Simulation summary

Calculations on CaZn$_2$Se$_3$ in P3m1 with hybrid DFT (HSE06) yield a computed minimum direct energy gap of 2.389 eV.
With hybrid DFT (HSE06), we obtain for Cs2PoI6 in I4/m a computed minimum direct energy gap of 2.485 eV.
Calculations on Bi2O2Se in I4/mmm with PET-OMAD-S (machine-learned potential) yield a C44 of 11.13 GPa, an isotropic Poisson ratio (VRH) of 0.339, a longitudinal wave velocity of the polycrystalline aggregate of 3.589 km/s, a polycrystalline shear wave velocity of 1.772 km/s and a Debye characteristic temperature from elastic data of 225.2 K. When Bi2O2Se (I4/mmm) is measured, the Poisson's ratio is 0.36, the longitudinal speed of sound is 3541 m/s and the transverse speed of sound is 1637 m/s.
With DFT (r2SCAN), we obtain for MgCdHg$_4$Te$_6$ in P3m1 (+0.5% (0001) biaxial strain) (remark: without LO-TO splitting) a maximum zone-center phonon frequency (no LO-TO splitting) of 253 cm⁻¹.
Calculations on CsOsF$_6$ in R$\bar{3}$ with hybrid DFT (HSE06) yield a formation enthalpy of -2.33 eV atom⁻¹.
With DFT (r2SCAN), we obtain for TlIn$_4$Br$_5$ in Immm (remark: doubtful) an electron effective mass m* of 0.29 mₑ.
With PET-MAD-S 1.6 (machine-learned potential), we obtain for HfNb$_2$TaC$_4$ in Pmmm a bulk elastic modulus of 257 GPa.
Calculations on C54 TiSi$_2$ in Fddd (+2.4% strain applied along the [100] axis) with HSEsol yield a computed band-gap energy of 0.00 eV. When unstrained TiSi2 (face-centred orthorhombic, Fddd) is measured, the band gap is 0 eV (a metal, no gap).
Calculations on NiSe in R$\bar{3}$m with rVV10 yield an average DOS within approximately ±0.2 eV of the Fermi level of 0.822 states/eV per atom and a mean magnitude of the group velocity on the Fermi surface of 3.801 10⁵ m/s.
Calculations on La2Ti4CoIr3 in Amm2 with DFT (PBEsol) yield an average DOS within approximately ±0.4 eV of the Fermi level of 0.872 states/eV per atom, a Voigt–Reuss–Hill shear modulus of 32.97 GPa, a Young's modulus (Voigt–Reuss–Hill average) of 91.58 GPa, a frequency of the highest optical mode at Γ in the computed cell of 327.0 cm⁻¹, a ΔE$_{mix}$ vs. I4/mmm LaTi$_2$Ir$_2$ and I4/mmm LaTi$_2$Co$_2$ of 0.862 meV per atom and an isotropic Poisson ratio (VRH) of 0.389.
With DFT (PBEsol), we obtain for antifluorite Na2S in Fm-3m a cell parameter a of 6.492 Å, a volumetric mass density of 1.894 g cm⁻³, a mean nearest-neighbor separation of 2.811 Å and an average distance from S to its 8 nearest neighbors of 2.811 Å. Measurements on it find a = 6.53 Å (fluorite, X-ray diffraction) and a density of 1.856 g/cm³ (C1).
Calculations on Ag2ZnSiS4 in I-4 with optB88-vdW yield a cell volume per atom of 21.2 Å³ per atom.